Calculated properties

r²SCAN run on polar Pca2₁ Hf₀.₅Zr₀.₅O₂ containing Ag on 6.25% of cation sites together with compensating O-site vacancies on 4.69% of O sites, stress-free, one quasi-random Hf15Zr15Ag2O61 cell (remark: not checked against measurements) finished: average ion-clamped dielectric constant ε∞ = 4.84
PBEsol on rescaled r2SCAN geometries run on tantalum heminitride (Ta₂N) (P-3m1), freestanding (01-11) thin film (t = 1.17 nm), 15 atomic layers, both faces Ta-terminated and cut 0.18 Å above the next N layer, 300 K, current along [11-2-3] (remark: not checked against measurements) finished: ballistic electrical conductance per unit width with a rigid -0.2 eV shift of the Fermi level = 6.97 G₀/nm, ballistic electrical conductance per unit width with a rigid -0.1 eV shift of the Fermi level = 7.47 G₀/nm, ballistic electrical conductance per unit width with a rigid +0.1 eV shift of the Fermi level = 9.22 G₀/nm, ballistic electrical conductance per unit width with a rigid +0.2 eV shift of the Fermi level = 10.7 G₀/nm
a mean-field microkinetic model on optB88-vdW//rev-vdW-DF2 (worse than guessing on published processes) run on Ti₅Si₃ grown by thermal ALD on Si/Ti-terminated Ti₅Si₃(0001) with a Ti(CH₃CH(CH₃)O)4 → SiCl₄ → H₂ cycle, doses: 10 Pa for 2 s then 100 Pa for 10 s then 100 Pa for 10 s, with 5 s purges (remark: this model missed its lab check; the model has no sink for the precursor's carbon, so any that stays limits growth; some by-products' volatility is assumed; etching; that may be false, as this functional puts deposition too far uphill; the amount may depend on the film's assumed reach) finished: net growth per cycle (GPC) of Si at 400 °C = -5.6 atoms/nm², net growth per cycle (GPC) of Ti at 400 °C = -9.4 atoms/nm²
B3LYP-D4/C-PCM run on the intermediate in the aqueous cleavage of the Ge-O bond of GeH(GeH3)2-OH (a cluster model of germanium) by F⁻, 3 further explicit waters, etchant at 1 mol/L, associative path; at this point: adduct finished: Ge(central)–O(leaving) bond length = 1.924 angstrom, interatomic distance between Ge and F in the new bond = 2.339 angstrom, entering group–reaction centre–leaving group bond angle = 174 °
HSE06 (relaxed in HSE06) run on oxygen interstitial defect in a-In-Zn-O, In/Zn = 1/1, at a site where it rests at charge 0 as a peroxide ion, with O bonded to In at 2.19 Å, In at 2.23 Å, In at 2.30 Å, and O bonded to Zn at 1.99 Å, In at 2.27 Å (remark: a learned potential made the glass; not checked against measurements, and a related check on crystals missed; one site in one model; includes a lasting rearrangement of the glass) finished: Ec − ε(1-/2-) = 1.15 eV, ε(1-/2-) − Ev = 0.79 eV
HSE06 ΔSCF on r2SCAN geometries run on amorphous Ga-Zn mixed oxide with a molar Ga-to-Zn ratio of 1:1, O atom (neighbours Zn at 1.98 Å (which has 4 O), Zn at 1.98 Å (4 O), Zn at 2.01 Å (4 O), Zn at 2.03 Å (4 O); 2.69 Å from the defect) at an O vacancy (charge +2; the missing O was bonded to 1 Ga and 2 Zn; nearest metals Zn at 1.9 Å, Ga at 2.4 Å, Zn at 2.4 Å, Ga at 2.7 Å and Zn at 2.8 Å) (remark: not checked against measurements; a learned potential made the glass; without the cell's charged background, about 0.2 eV higher per unit of positive charge) finished: ΔEB(O 1s) with respect to the pristine-film O average = -0.21 eV
ωB97M-V/C-PCM//B3LYP-D4 with no outer waters and a literature proton hydration energy run on [Cd(C₃H₃O₄)(H₂O)₅]⁺(aq) + H₂O(aq) ⇌ [Cd(C₃H₂O₄)(H₂O)₆](aq) + H⁺(aq), ligand, in any protonation state: malonate (remark: the same calculation in ωB97M-V/SMD missed its lab check) finished: pK_a at 25 °C = 5.7
transition-state theory on HSE06-D3(BJ)//r2SCAN+rVV10 with a ωB97M-V cluster correction run on H-covered Ge(111) with one adatom bound to each topmost Ge, etch step (*Ge)GeHF2 + HF(g) + H2O(g) → *GeH + GeHF3(g) + H2O(g) (HF breaking the last Ge-Ge back bond, with H2O as the proton's relay), 1.25 nm² cell (remark: r2SCAN+rVV10 missed its lab check on barriers; a lower path may exist) finished: log10 of the rate constant in s⁻¹ for reaction from the adsorbed state at 25 °C = -19.6, log10 of the rate constant in s⁻¹ for reaction from the adsorbed state at 250 °C = -6.1, log10 of the rate constant in s⁻¹ for reaction from the adsorbed state at 600 °C = 1.1
ωB97M-V/C-PCM//B3LYP-D4 run on the aqueous cleavage of the Si-Si bond of SiH(SiH3)2-SiH3 (a cluster model of silicon) by water, 4 further explicit waters, in pure water, direct path with no adduct (remark: this method missed its lab check) finished: G_rel of the reactant complex (RC) at 25 °C, with the infinitely separated reactants set to zero = 31.4 kJ mol⁻¹, ΔG(TS) relative to separated reactants (Si–O formation, Si–Si scission, H transfer, 25 °C) = 160.3 kJ mol⁻¹, Gibbs energy ΔG of the post-reactive complex relative to the reactants at infinite separation (25 °C) = -27.5 kJ mol⁻¹
r2SCAN-D4//ωB97X-D3(BJ) run on reactant complex of the gas-phase abstraction Mo((CH3)3CN)2(N(CH3)2)2 + OH → Mo(CH3C(CH2)(CH3)N)((CH3)3CN)(N(CH3)2)2 + H2O, doublet (remark: not checked against measurements) finished: 298 K enthalpy referenced to the isolated reactants = -166.0 kJ mol⁻¹
rev-vdW-DF2 with spin-orbit coupling run on a bilayer of PtSSe (Se-Pt-S from the bottom) on PtSe2 in AbC BaC stacking, sites lettered from the bottom, anions in capitals, strained to a common lattice (remark: not checked against measurements) finished: vacuum-aligned VBM (upper-side vacuum as zero, at 0.24 of the Γ-to-K path) = -6.027 eV, projected weight of the highest-energy valence band state on layer 1 from the bottom = 55 %, projected weight of the highest-energy valence band state on layer 2 from the bottom = 45 %, CBM energy vs. the upper vacuum level (at 0.50 of Γ→M) = -5.414 eV, share of the CBM partial charge density in layer 1 from the bottom = 59 %, share of the CBM partial charge density in layer 2 from the bottom = 41 %
HSE06+D3(BJ) run on substitutional W on the Hf site near the interface of amorphous HfO₂ on monolayer WSe₂, 3.4 Å into the amorphous HfO2 from interface 1, at a site bonded to 6 O (remark: one site in one model; shallow levels aren't counted) finished: q_stable at EF = EV(monolayer WSe₂) = 2 e, equilibrium charge state (EF at the 1L-WSe₂ CBM) = 0.00 e
RPBE//r2SCAN+rVV10 run on clean (010) facet of α-MoO₃, ligand transfer O* + SOBr2 → O-SOBr* + Br*, which hands Br to a top Mo atom (originally bonded to 6 O), 1.29 nm² cell (remark: not checked against measurements; the ligand ends on another atom; the slab may be too thin) finished: reaction energy relative to the separated reactants, at the most favorable site found = 1.91 eV
r²SCAN run on polar orthorhombic (Pca21) HfO2 with Sr on 3.12% of the cation sites and Mo on 3.12% of the cation sites, stress-free, one quasi-random Hf30SrMoO64 cell, single domain, axis 1 the long one and 3 along the polarization as counted from fluorite (remark: not checked against measurements) finished: piezoelectric tensor element e33 = -1.53 C/m2, piezoelectric tensor element e31 = -2.77 C/m2, piezoelectric tensor element e32 = -1.74 C/m2, piezoelectric tensor element e15 = -0.40 C/m2, piezoelectric tensor element e24 = 0.68 C/m2
r2SCAN+rVV10 run on pristine MgO(100) surface, ligand transfer O* + TiF4 → O-TiF3* + F*, which hands F to a top Mg atom (originally bonded to 5 O), 1.41 nm² cell finished: new fluorine–magnesium bond length in the product = 2.00 angstrom, new titanium–oxygen bond length in the product = 1.75 angstrom
DD-r2SCAN run on α-quartz SiO2 (P3221), Hf on Si's site next to a vacancy of Si, in its lowest form at each charge (remark: depends on the cell's size; not checked against measurements) finished: relaxation volume in charge state 0 = 1.9 Å³, biaxial strain coefficient of the formation energy, (001) plane, tensile strain positive, charge state q = 0 = -56 meV/%, strain derivative of the defect formation energy for uniaxial stress along [100] (tensile strain positive), charge state 0, minimum over defect orientations = -52 meV/%, strain sensitivity of the defect formation energy under [100] uniaxial tensile stress, signed maximum over orientations (q = 0) = -8 meV/%
transition-state theory with Eckart tunneling on r2SCAN-D4//ωB97X-D3(BJ) run on exchange reaction GeCl₃CH₂CH₃(g) + Zn(C₂H₅)₂(g) → GeCl₂(CH₂CH₃)₂(g) + Zn(C₂H₅)Cl(g) (remark: not checked against measurements) finished: log10(k∞/cm³ molecule⁻¹ s⁻¹) at 100 °C = -25.3, log10(k∞/cm³ molecule⁻¹ s⁻¹) at 200 °C = -23.4, log10(k∞/cm³ molecule⁻¹ s⁻¹) at 300 °C = -22.2, log10(k∞/cm³ molecule⁻¹ s⁻¹) at 400 °C = -21.3
harmonic transition-state theory on optB88-vdW//rev-vdW-DF2 run on reaction Al(C₂H₅)₃* → Al(C₂H₅)₂* + C₂H₅* on Al/Rh-terminated RhAl(110) precovered with 4.0 C₂H₅ per nm², 1.01 nm² cell (remark: the same calculation in rev-vdW-DF2 missed its lab check on clean surfaces' barriers; the barrier may be too high, as the path starts above the reactants' lowest state; the layer rearranges into a higher form than its reference, and a lower one may exist; the saddle is mainly another motion than the bond's breaking; may be too fast, as any rise to the separated fragments isn't counted) finished: common logarithm of the reaction probability per surface collision from the gas phase at 300 °C, layer blocking not included = -5.3
LAK on r2SCAN geometries run on amorphous Ga-Zn mixed oxide with a molar Ga-to-Zn ratio of 2:1, Ga atom (bonded to 4 O; 2.52 Å from the defect) at interstitial H (charge +1; as a hydroxyl; nearest metals Zn at 2.4 Å, Ga at 2.4 Å, Ga at 2.5 Å, Zn at 2.6 Å and Ga at 2.7 Å) (remark: such values missed their lab check; a learned potential made the glass) finished: ⁷¹Ga quadrupole coupling constant (C_Q) = -11.1 MHz
r²SCAN run on TiC (Fm-3m), Pd migration by the interstitial mechanism (remark: not checked against measurements) finished: Em (3D) = 2.94 eV, dissolution energy of Pd at the rate-limiting saddle point (reference: bulk palladium) = 9.51 eV, energy cost of the true interstitial over the most stable form, where it replaces a host atom on its site = 2.63 eV, direct interstitial hopping barrier (no intermediate substitutional configuration) = 0.67 eV
optB88-vdW//rev-vdW-DF2 run on elementary step HI_ad → H_ad + I_ad on the Ru(0001) surface in the presence of 2.9 coadsorbed CH₂CHCH₂ per nm², 1.02 nm² cell (remark: not checked against measurements) finished: energy change of the surface reaction, each species adsorbed on its own = -2.30 eV
r²SCAN run on amorphous multicomponent oxide with In, Ga and Zn cations in a mole ratio of 2:1:3, Zn atom (bonded to 4 O; 3.72 Å from the defect) (the higher in shift of 2 such) at an O vacancy (charge +2; the missing O was bonded to 2 In and 2 Zn; nearest metals In at 2.3 Å, In at 2.6 Å, Zn at 2.7 Å, Zn at 3.0 Å and Zn at 3.1 Å) (remark: not checked against measurements; a learned potential made the glass; without the cell's charged background, about 0.2 eV higher per unit of positive charge; with the core hole its sign may differ) finished: initial-state Zn 1s binding energy relative to the average for zinc in the defect-free film = 0.21 eV, Zn 1s binding energy shift without final-state effects, relative to the same atom in the absence of the defect = -0.02 eV
PBEsol on r2SCAN geometries run on V substituting for Ni in amorphous Ni₅₅W₄₅, mean over sites (remark: not checked against measurements; a learned potential made the glass) finished: substitutional energy with respect to bulk vanadium and bulk nickel = 0.04 eV
r²SCAN run on zinc-blende GaP (F-43m), Zn on Ga's site next to a vacancy of P, charge 0 (remark: the vacancy's electrons may be shared out unevenly) finished: average Bader charge of 2 Ga atoms 2.8 Å from the defect center = 0.52 e, average Bader charge of 3 P atoms 2.9 Å from the defect center = -0.81 e, Bader effective charge of an individual Ga atom at a distance of 3.3 Å from the defect center = 0.70 e, average Bader charge of 2 P atoms 3.9 Å from the defect center = -0.78 e, average Bader charge of 2 P atoms 4.0 Å from the defect center = -0.79 e, average Bader charge of 2 P atoms 4.1 Å from the defect center = -0.78 e